Computed values

1. amorphous InGaZnO4 (cooled at 3 K/ps), Zn atom (bonded to 5 O; to 4 O without the defect; 2.61 Å from the defect) at interstitial H (charge -1; as a hydroxyl; nearest metals Ga at 2.4 Å, Zn at 2.5 Å, Zn at 2.6 Å, In at 2.7 Å and In at 2.8 Å): HSE06 on r²SCAN geometries (remark: such values missed their lab check; a learned potential made the glass; metals trap two of the electrons, and in HSE06 such forms are almost never as stable as charge +1; includes a lasting rearrangement of the glass) nuclear quadrupole coupling constant C_Q of ⁶⁷Zn 23.4 MHz